| Compound | System | Theory | Remark | Result |
|---|---|---|---|---|
| amorphous SiO2 with 4.1 OH per nm² | reaction O-H* + O-Mn(iPr-amd)* → (O)2Mn* + HiPr-amd (later ligand exchange; following O-H* + Mn(iPr-amd)2 → O-Mn(iPr-amd)* + HiPr-amd; the grafted Mn is bonded to one O and one OH of the surface; iPr-amd = N,N'-diisopropylacetamidinato), 1.45 nm² cell | HSE06-D3(BJ)//r2SCAN+rVV10 | not checked against measurements; a second program differs on some of this step's energies; one patch of a glass that a learned potential made | reaction energy ΔEr to the isolated products 1.52 eV; energy of reaction to the adsorbed products (desorption not included) -0.39 eV; energy cost of desorbing the gaseous product from the surface 1.92 eV |
| bare bixbyite Y2O3(111) | etch step *YBr + HBr(g) → *YBr-Br + H (on 1 O) (HBr splitting its H-Br bond; once the site has reacted with 1 HBr), 1.94 nm² cell | RPBE//r2SCAN+rVV10 | not checked against measurements | product energy relative to the separated reactants -1.01 eV |
| the reaction cyclo[C(CH3)(NCH3)N(CH3)SiH]* → SiHN(C(CH3)(NCH3))(CH3)* on Ni(111) | - | rev-vdW-DF2 | not checked against measurements | energy of reaction with all species adsorbed separately -0.77 eV |
| the reaction Rh(hfac)* → Rh(CF3C(O)CC(CF3)O)* + H* on Rh(100) | hfac: hexafluoroacetylacetonate | optB88-vdW//rev-vdW-DF2 | this method puts whole depositions too far uphill; a bond is so stretched that an adsorbate may be little more than its pieces; a ligand is bound by another atom than usual | energy of reaction with all species adsorbed separately -0.06 eV |
| surface reaction Al(CH3)2* + ZrBr4* → Al(CH3)2Br* + ZrBr3* on Al-terminated D0_23-ZrAl3(110) | - | optB88-vdW//rev-vdW-DF2 | this method puts whole depositions too far uphill | energy of reaction with all species adsorbed separately 0.34 eV |
| glassy As2Se3 | reaction Se-Se + HCl → Se-Cl + H-Se of one molecule with one Se-Se bond, minimum over the sampled bonds of this type | PBE0-D3(BJ) on r2SCAN+rVV10 geometries | the same calculation in r2SCAN+rVV10 missed its lab check on reaction energies; a learned potential made the glass; includes a settling of the glass itself | E(product) − E(empty glass) − E(free molecule) 0.19 eV |
| the reaction cyclo[CCHCHCHCH]* → cyclo[CCCHCHCH]* + H* on Ir(100) | - | rev-vdW-DF2 | not checked against measurements | energy of reaction with all species adsorbed separately -0.08 eV |
| Pt(111) surface, no adsorbates or surface termination groups | reaction CoCp(CO)2 → Co(C5H5)(CO)* + CO* (dissociative adsorption), 1.07 nm² supercell | r2SCAN+rVV10 | not checked against measurements; a structure isn't fully relaxed; its electronic state is in doubt | reaction energy from separated reactants to product -3.44 eV |